First-principles data

- amorphous ternary oxide containing gallium and zinc in a mole ratio of 5 to 1, Ga atom (bonded to 4 O; 2.79 Å from the defect) at interstitial H (charge -1; as H on metal; nearest metals Ga at 1.6 Å, Ga at 2.3 Å, Ga at 2.8 Å, Ga at 2.9 Å and Zn at 3.0 Å): r2SCAN (remark: not checked against measurements; a learned potential made the glass; usually not the lowest form at this charge; without the cell's charged background, about 0.2 eV higher per unit of positive charge; with the core hole its sign may differ) Ga 1s binding energy shift without final-state effects, relative to the Ga average in the defect-free film 0.01 eV, initial-state Ga 1s core-level binding energy shift relative to the same atom in the defect-free structure -0.05 eV